Computed values

When PbH$_2$GeO$_4$ (space group I$\bar{4}$2d) (P = 6 GPa) is calculated with DFT-PBEsol, the m$_e$* is 2.01 m0.